Simulation summary

ωB97M(2)//PBE0-D3(BJ) run on gas-phase reaction SiCl3CH3 → SiCl2CH2 + HCl finished: reaction enthalpy Δ_rH at T = 298 K = 344.5 kJ/mol
DD-r2SCAN run on ferroelectric orthorhombic hafnium oxide, oxygen divacancy, in its lowest form at each charge (remark: its two charges lie on unlike sites or axes; not checked against measurements) finished: charge-state transition level (0/-2) referenced to the VBM = 5.66 eV, pressure coefficient of the (0/-2) transition level relative to the valence band maximum = 13 meV/GPa, pressure coefficient of E_C − ε(0/-2) = -1 meV/GPa
rev-vdW-DF2 run on BHOC(CH3)(CHC(CH3)(O))(ads) → BOC(CH3)(CHC(CH3)(O))(ads) + H(ads) on Mo(110) finished: breaking B-H bond distance at the TS = 1.80 Å, ν‡ (magnitude of the imaginary frequency, fixed slab) = 564 cm-1, net Bader charge of the adsorbate at the transition state = -1.77 e, zero-point vibrational energy correction to the forward reaction barrier = -0.10 eV
ωB97M-V//ωB97X-D3(BJ) run on gas-phase EI fragmentation pathway Si(CF3)Cl + e⁻ → [SiCl]⁺ + CF3 + 2e⁻ (remark: not checked against measurements) finished: thermodynamic energy threshold E_thr at 0 K = 10.17 eV
rev-vdW-DF2//r2SCAN+rVV10 run on bare (100) face of copper, reaction aniline → C6H6N* + H* (by C-H scission), 1.01 nm² cell (remark: not checked against measurements) finished: ΔE, separated reactants → adsorbed products = -0.31 eV
scalar-relativistic LDA run on two-atom system of uncharged Li and Si in free space, lowest electronic state found, spin-unrestricted (remark: unlike r2SCAN's) finished: N↑ − N↓ at 1.4 Å separation = 1
r2SCAN+rVV10 run on unsupported 8-cation-layer Hf0.5Zr0.5O2 (-101) slab cleaved from the monoclinic P21/c phase, Hf and Zr in alternate planes, with 1 H2O taken up on each face per 35 Å² cell (remark: not checked against measurements) finished: σ_surf along the 5.21 Å cell vector (tension-positive convention) = 0.35 N/m, in-plane surface stress normal to the 5.21 Å lattice vector (positive = tensile) = 2.12 N/m, magnitude of the surface shear stress along the 5.21 Å cell edge = 0.00 N/m
GGA-PBEsol run on bixbyite In2O3 [Ia-3], interstitial Pt, in the lowest form on its migration path (remark: depends on the cell's size; not checked against measurements) finished: relaxation volume ΔV_rel of the +2 charge state, Fermi energy at the valence band edge = 16.0 Å^3, defect relaxation volume in charge state +2 at E_F = E_CBM = 26.6 Å^3
ωB97M-V//ωB97X-D3(BJ) run on the gas-phase ion-pair formation e⁻ + Mg(OH)2 → Mg(OH)⁺ + OH⁻ + e⁻ (remark: not checked against measurements) finished: thermodynamic energy threshold E_thr at 0 K = 10.32 eV
r²SCAN run on α-silicon nitride, gold on the silicon site, on the 6c site with 4 N neighbours at a mean 1.74 Å (remark: the spin is unsure) finished: on-site magnetic moment of Au in the -2 charge state, integrated over the PAW sphere = 0.36 μB
transition-state theory on optB88-vdW//r2SCAN+rVV10 run on a-Al2O3 with an OH site density of 7.2 sites/nm², reaction O-H* + WCl5 → O-WCl4* + HCl at a full inhibitor layer of (dimethylamino)trimethylsilane (bound by SiMe3(NMe2) + H* → SiC3H9* + C2H7N; 2.7 per nm²), 1.11 nm² cell, gas at 10 Pa (remark: not checked against measurements; from a constrained structure, not a true saddle; one patch of a glass that a learned potential made; the slab has a lower form; with estimated vibrations) finished: log10 of the net rate per site in s⁻¹ at 250 °C, ignoring competing reactions = -7.1, log10 of the net rate per site in s⁻¹ at 400 °C, ignoring competing reactions = -5.6, log10 of the net rate per site in s⁻¹ at 550 °C, ignoring competing reactions = -4.6
r²SCAN run on O interstitial in 2:1:2 (In:Ga:Zn) amorphous In-Ga-Zn oxide, at a site where it rests at charge 0 as a peroxide ion, with O bonded to Zn at 1.99 Å, Zn at 1.99 Å, and O bonded to Zn at 1.96 Å, In at 2.24 Å (remark: a learned potential made the glass; not checked against measurements, and a related check on crystals missed; the RPA puts such levels lower in energy; one site in one model) finished: charge-state transition level (0/-2) under the CBM = 0.48 eV
optB88-vdW//r2SCAN+rVV10 run on bare (0001) face of ruthenium, reaction HfCp(NMe2)3 → C11H22HfN3* + H* (by C-H scission; HfCp(NMe2)3 = (cyclopentadienyl)tris(dimethylamido)hafnium) at a full inhibitor layer of 1,3-dimethylimidazol-2-ylidene (bound by IMe → C5H7N2* + ½ H2; 3.8 per nm²), less one molecule per cell,, 1.57 nm² cell (remark: not checked against measurements) finished: transition-state energy referenced to the reactants at infinite separation = 0.33 eV, activation barrier from the adsorbed state = 1.64 eV, ΔE_TS, inhibited minus uninhibited surface, each at its best site = 2.50 eV
transition-state theory on r2SCAN+rVV10 run on low-density amorphous SiO2, one NH3 molecule, at one cell's bottleneck, in a ring of 9 Si and 9 O atoms, centred 2.26 Å from the nearest atom of the undisturbed glass, closest contact H to O 2.16 Å (remark: not checked against measurements; the glass is a bond-switching model; may hold only below about 10^2 Pa; a lower path may be missing; uncertain by an order of magnitude or more; a real film may be far more permeable) finished: base-10 logarithm of the gas permeability of that cell in mol/(m·s·Pa) at 25 °C in the dilute limit = -19.7
r2SCAN+rVV10 run on wurtzite AlN alloyed with Sc at 50% of cation sites, where Sc-containing and Sc-free basal cation planes alternate, stress-free, Al24Sc24N48 cell finished: piezoelectrically stiffened longitudinal sound velocity along the c axis = 8.37 km/s
HSE06 on r2SCAN geometries run on non-crystalline In–Ga–Zn oxide with [In]:[Ga]:[Zn] = 5:1:6, O atom (neighbours Zn at 1.95 Å (which has 4 O), Zn at 2.07 Å (3 O), In at 2.24 Å (5 O), In at 2.30 Å (6 O); 2.66 Å from the defect) at an O vacancy holding one H (charge 0; as H on metal; the missing O was bonded to 1 In and 3 Zn; nearest metals Zn at 1.9 Å, Zn at 2.0 Å, In at 2.2 Å, Zn at 2.2 Å and Zn at 3.1 Å) (remark: a learned potential made the glass; it may ionize in a larger cell; this form is never the stable one in HSE06) finished: N_s↑ − N_s↓ in the atom's PAW sphere = 0.005 electrons, p-orbital spin population in the atom's PAW sphere = 0.025 electrons
r2SCAN+rVV10 run on Gd-substituted polar orthorhombic ZrO2 with Gd on 6.25% of cation sites and 1.56% of the O sites vacant to compensate it, clamped to the polar phase's (001) plane at +2% biaxial strain, in its own lowest orientation, one quasi-random Zr30Gd2O63 cell finished: average AIM (Bader) charge of Gd = 2.22 e, average AIM (Bader) charge of Zr = 2.69 e, average AIM (Bader) charge of O = -1.35 e
r²SCAN run on a-InGaZnO4 model prepared by cooling at 270 K/ps, O atom (bonded to 4 In; 2.48 Å from the defect) at interstitial H (charge -1; as H on metal; nearest metals In at 1.8 Å, In at 1.9 Å, In at 2.6 Å, Zn at 3.2 Å and In at 3.6 Å) (remark: not checked against measurements; a learned potential made the glass; usually not the lowest form at this charge; without the cell's charged background, about 0.2 eV higher per unit of positive charge; with the core hole its sign may differ) finished: initial-state ΔBE(O 1s) vs. the O mean in the defect-free film = -0.38 eV, initial-state O 1s core-level binding energy shift relative to the same atom in the defect-free structure = -0.26 eV
r2SCAN+rVV10 run on clean GaN:In (10-10) (one In on the closest like outermost-layer site not bonded to the site of interest), reaction NH3(g) → NH2* + H* (dissociative adsorption; NH2 goes to the Ga atom and H to the N atom) at two bonded surface atoms (bare Ga and bare N), 1.32 nm² cell (remark: the adsorbed state is at another site) finished: zero-point correction to E_a from the adsorbed state = -0.14 eV, change in zero-point energy on adsorption, before reaction = 0.11 eV
ωB97M-V/SMD//B3LYP-D4 run on H3PO4-mediated hydrolytic cleavage of the Si–Si bond of the silicon model cluster Si(OH)3-SiH3 in water, 3 further explicit waters, etchant at 1 mol/L, associative path (remark: this method missed its lab check) finished: electronic energy of the reactant complex relative to the isolated reactants = -44.0 kJ/mol, electronic energy of the first saddle point (Si–O bond formation) measured from the separated reactants = 5.2 kJ/mol, ΔE_elec of the intermediate (adduct) vs. separated reactants = 3.6 kJ/mol, electronic energy of the second transition state relative to the separated reactants (Si-Si breaks and 3 H transfers) = 46.6 kJ/mol, E_elec(PC) rel. to isolated reactants = -144.3 kJ/mol
rev-vdW-DF2//r2SCAN+rVV10 run on LaF3(0001), reaction La(OCH3)* + F* + Si(CH3)3(OCH3)(g) → La(OCH3)2* + SiF(CH3)3(g) at a top La atom (originally bonded to 9 F), 1.33 nm² cell (remark: not checked against measurements) finished: ΔE_uptake of the ligand = -0.03 eV
harmonic transition-state theory on RPBE//rev-vdW-DF2 run on H-transfer step from adsorbed CH2COH to the Rh(111) surface, CH2COH* → CHCOH* + H* finished: log10(k_f/s⁻¹) at 200 °C = 10.5, log10(k_f/s⁻¹) at 300 °C = 11.0, log10(k_f/s⁻¹) at 400 °C = 11.3, log10 of the reverse rate constant in s⁻¹ at 300 °C, per site at unit coverages = 7.2
r2SCAN+rVV10//rev-vdW-DF2 run on MoO2Cl2 adsorbed on Si-terminated tetragonal MoSi2(112) precovered with 7.3 O per nm², 1.24 nm² cell (remark: the same calculation in rev-vdW-DF2 missed its lab check on clean surfaces; the surface itself rearranges; an adsorbed state may be short-lived; it may split as it lands; the layer has a lower arrangement that the search missed; may include a further rebuilding of the surface) finished: adsorption energy (negative values indicate binding) = -4.03 eV
r²SCAN run on amorphous In-Ga-Zn oxide (In:Ga:Zn = 2:1:1), O atom (neighbours Ga at 1.90 Å (which has 3 O), Zn at 2.02 Å (4 O), In at 2.21 Å (6 O), In at 2.22 Å (6 O); 2.51 Å from the defect) at an O vacancy (charge +1; the missing O was bonded to 1 In and 2 Ga; nearest metals Ga at 1.8 Å, In at 2.0 Å, Ga at 2.2 Å, Zn at 3.4 Å and In at 3.6 Å) (remark: not checked against measurements; a learned potential made the glass; this form is never the stable one in HSE06) finished: ¹⁷O Fermi contact term = -44.6 MHz, ¹⁷O hyperfine tensor eigenvalue closest to zero = -36.6 MHz, intermediate-magnitude principal value of the ¹⁷O hyperfine tensor = -36.7 MHz, largest-magnitude principal value of the ¹⁷O hyperfine tensor = -60.4 MHz